Simulation summary

HSE06 hybrid DFT predicts that V_O with H and F added, near the amorphous HfO₂/amorphous SiO₂ interface (within non-crystalline HfO₂, 0.3 Å from interface no. 1) (remark: one site in one model; shallow levels aren't counted) has a preferred charge state for a Fermi level at the valence band top of amorphous HfO₂ of 2 e and a defect charge state with the Fermi level at the conduction band edge of amorphous HfO₂ of -2 e.